NiTe3(111) (C2/m), non-spin-polarized by r2SCAN+rVV10 (remark: perhaps lowered by a distortion) => E_surf 0.28 J/m²
CdAl2SiP4 (Pmn21), (010) surface by r2SCAN+rVV10 => E_surf 0.91 J/m²
PbGe12Si11O48(-111) (P1) by r2SCAN meta-GGA (remark: may be polar) => E_surf 1.35 J/m²
Cu2O3(111) (Fdd2) by r2SCAN meta-GGA => E_surf 0.88 J/m²
Tl2ScSbSe4(0001) (R-3m) by r2SCAN+rVV10 (remark: may be polar) => E_surf 0.63 J/m²
Cu4Ga3AlTe8 (C2), (12-1) surface by r2SCAN+rVV10 => E_surf 0.55 J/m²
Sc(TeO3)(OH) (P21/m), (001) slab by r2SCAN+rVV10 => E_surf 0.30 J/m²
MgB2C2(100) (Pbcn) by r2SCAN meta-GGA (remark: may be polar) => E_surf 1.69 J/m²
Ta6WFe6 (R-3m), (10-17) surface by r2SCAN meta-GGA => E_surf 3.09 J/m²
AlV3O6 (R-3), (12-32) surface by r2SCAN meta-GGA => E_surf 1.42 J/m²
TiAuAl2(212) (P4/mmm) by r2SCAN meta-GGA => E_surf 1.78 J/m²
OsSi (Pm-3m), (100) surface by r2SCAN meta-GGA => E_surf 2.01 J/m²
Li3Ti3Mo4Si4N16(001) (P2/m) by r2SCAN meta-GGA => E_surf 0.06 J/m²
Ti2MnAl(100) (Pmma), non-spin-polarized by r2SCAN meta-GGA => E_surf 2.18 J/m²
Cs6TlPb5Br18(-111) (P-1) by r2SCAN+rVV10 (remark: perhaps lowered by a distortion) => E_surf 0.27 J/m²
Ba5NiPd3Zn(010) (Cmc21), non-spin-polarized by r2SCAN meta-GGA => E_surf 0.25 J/m²